First-principles data

At the r2SCAN+rVV10 level, the ligand transfer F* + Si(CH3)4 → CH3* + SiF(CH3)3, which hands CH3 to a top Al atom (originally bonded to 2 O and 2 F) on α-Al₂O₃(0001) slab with a fluorinated surface holding 10.2 F per nm² (1.37 nm² slab cell) (remark: the starting site has a lower form) shows a Bader charge of the reacting Al atom in the activated complex of 2.56 e, a Bader charge of the reacting F atom in the activated complex of -0.90 e, a Bader charge of the reacting Si atom in the activated complex of 2.86 e and a Bader charge of the reacting C atom in the activated complex of -0.84 e.